DFT results

Compound & Space group & Case & Method & Remark & Result \\
\hline
HfMo2N3 & P-6m2 & - & DFT (PBE) & - & density of states within about 0.4 eV of the Fermi level 0.422 states/eV per atom \\
Hf1 N6 Ti5 & #162 & - & DFT (PBE) & - & density of states within about 0.4 eV of the Fermi level 0.469 states/eV per atom \\
As3 Nb2 P5 W2 & #8 & uniaxial [010] strain of -2% & DFT (r2SCAN) & doubtful: the average over energy may be far from the value at the Fermi level itself, and can even change the other way & density of states within about 0.4 eV of the Fermi level 0.256 states/eV per atom \\
As1 Ba4 Bi1 & #63 & ε$_{biax}$ = +2.25% in the (100) plane, all other strains zero & DFT (PBE) & - & density of states within about 0.4 eV of the Fermi level 0.612 states/eV per atom; mean in-plane stress, positive in tension 1.294 GPa \\
Nb1 S7 Se1 W3 & #156 & (0001)-plane biaxial strain: +1% & r2SCAN+D3(BJ) & doubtful & density of states within about 0.4 eV of the Fermi level 0.186 states/eV per atom \\
Co1 Fe9 Pd2 & #123 & (001)-plane biaxial strain: +0.75% & DFT (PBEsol) & - & density of states within about 0.4 eV of the Fermi level 0.859 states/eV per atom; spin polarisation near the Fermi level -44.89 %; largest spin moment on one atom 2.810 μB; energy relative to the unstrained cell 0.479 meV/atom; mean in-plane stress, positive in tension 0.927 GPa \\
Li1 O4 W2 & #227 & at p = 6 GPa & DFT (PBE) & - & density of states within about 0.4 eV of the Fermi level 0.377 states/eV per atom \\
C2 Ta1 V1 & #174 & at p = 5 GPa & DFT (r2SCAN) & doubtful: the average over energy may be far from the value at the Fermi level itself, and can even change the other way & density of states within about 0.4 eV of the Fermi level 0.399 states/eV per atom \\
Co1 Ir1 Ni1 Ru1 Si8 & #25 & - & DFT (PBE) & - & density of states within about 0.4 eV of the Fermi level 0.358 states/eV per atom \\
Li3Ni3TeO8 & R-3m & -2.4% biaxial strain in the (0001) plane & DFT (PBEsol) & - & density of states within about 0.4 eV of the Fermi level 0.237 states/eV per atom; spin polarisation near the Fermi level 81.00 %; largest spin moment on one atom 1.261 μB; mean in-plane stress, positive in tension -8.105 GPa \\
Al8 Cu1 Mo2 Ru1 & #25 & ε$_{biax}$ = +2% in the (001) plane, all other strains zero & DFT (PBEsol) & - & density of states within about 0.4 eV of the Fermi level 0.485 states/eV per atom; energy relative to the unstrained cell 13.35 meV/atom; mean in-plane stress, positive in tension 5.898 GPa \\
Cr1 Mo5 N8 Ti2 & #156 & (0001)-plane biaxial strain: +3% & DFT (PBE) & - & density of states within about 0.4 eV of the Fermi level 0.583 states/eV per atom; energy relative to the unstrained cell 30.77 meV/atom; mean in-plane stress, positive in tension 16.12 GPa \\